regular Ge-Ge bond site in the near-interface region of Ge(001) with a nitrided GeO₂ dielectric, 1.1 Å into the Ge from interface 2 | HISS (remark: one site in one model; one charge is only metastable; the same calculation in HSE06 missed its lab check) | (+2/0) charge transition level above the Ge VBM -0.53 eV